{"formula": "trigonal Mg4Sn3Ge3O16", "sg": "P3m1", "case": "neutral V_Mg (site 2 of 4), 26 atoms per supercell", "xc": "HSE", "computed max. energy gap near EF [eV]": 2.691, "total spin magnetic moment of the cell [μ_B]": 2, "max. atomic spin moment ms [μ_B]": 0.434}
{"formula": "R-phase BiFeO3", "case": "Be_Fe, 1 out of 8", "xc": "HSE", "computed max. energy gap near EF [eV]": 2.910, "computed occupied-unoccupied gap [eV]": 0.000, "total spin magnetic moment of the cell [μ_B]": 4, "max. atomic spin moment ms [μ_B]": 4.118}